{"compound": "Mo1 S3 Se1 V1", "space_group": "P1", "system": "Nb_Mo (next to 4 S and 2 Se), 1/4 substitution", "method": "vdW-DF", "near-Fermi-level density of states (DOS, window half-width ≈ 0.4 eV) [states/eV per atom]": 0.602, "spin polarisation in the vicinity of the Fermi level [%]": -4.47, "total spin moment ms of the cell [Bohr magnetons]": 1.629, "highest spin moment of any atom [Bohr magnetons]": 0.510}
{"compound": "Hg1 S5 Se2 Zn6", "space_group": "Cm", "system": "N_S (site 1 of 5), 1/15 substitution", "method": "DFT-r2SCAN", "remark": "doubtful", "total spin moment ms of the cell [Bohr magnetons]": 0.234, "highest spin moment of any atom [Bohr magnetons]": 0.054}
{"compound": "Ca1 Se3 Sn2", "space_group": "C2/m", "method": "PBEsol+SOC", "computed minimum direct band gap [eV]": 0.509}
{"compound": "B2 Mo3", "space_group": "P4/mbm", "method": "DFT-r2SCAN", "near-Fermi-level density of states (DOS, window half-width ≈ 0.4 eV) [states/eV per atom]": 0.481}
{"compound": "Al3 Ga5 Sb8", "space_group": "Cm", "system": "v_Sb⁰ (site 7 of 8), supercell size: 48 atoms", "method": "DFT (LDA)", "computed ε(lowest unoccupied) − ε(highest occupied) [eV]": 0.000}
{"compound": "SrV3O7", "space_group": "Pmmn", "system": "Au substituting for V (10-fold site), 16.7% Au", "method": "r²SCAN+D3(BJ)-ATM", "total spin moment ms of the cell [Bohr magnetons]": 4, "highest spin moment of any atom [Bohr magnetons]": 0.764}
{"compound": "Mg6CdZnS8", "space_group": "P4/mmm", "system": "Bi substituting for S (next to 6 Mg), 1 in 16", "method": "DFT (LDA)", "remark": "doubtful: it includes the strain energy of another functional's geometry", "ΔE_sub [eV]": 4.87}
{"compound": "La3CBi", "space_group": "Pm-3m", "method": "DFT-r2SCAN", "near-Fermi-level density of states (DOS, window half-width ≈ 0.4 eV) [states/eV per atom]": 0.702, "isotropic shear modulus μ (Hill approximation) [GPa]": 39.52, "VRH Young's modulus [GPa]": 98.41, "single-crystal elastic constant C11 [GPa]": 130.8, "single-crystal elastic constant C12 [GPa]": 31.13, "single-crystal elastic constant C44 [GPa]": 33.83}
{"compound": "Ge4 Se2 Sn3 Te5", "space_group": "Cm", "system": "Al_Sn (site 2 of 3), 1/9 substitution", "method": "rMS-RPBEl", "remark": "doubtful: it includes the strain energy of another functional's geometry", "ΔE_sub [eV]": 0.30}
{"compound": "Cu2 La1 O4 S2 Sb2", "space_group": "Fmmm", "system": "Zn_Cu, 1/6 substitution", "method": "rVV10", "ΔE_sub [eV]": -0.94}
{"compound": "Ca2 Pt3 Si4 Zn1", "space_group": "P-4m2", "system": "Si_i⁰, supercell size: 40 atoms", "method": "HSEsol", "near-Fermi-level density of states (DOS, window half-width ≈ 0.4 eV) [states/eV per atom]": 0.301}
{"compound": "Au1 Ga2 La3", "space_group": "P4/mmm", "system": "(110) slab, 7.9 Å thin film", "method": "PET-MAD-S 1.6 (machine-learned potential)", "surface energy [J/m2]": 0.84}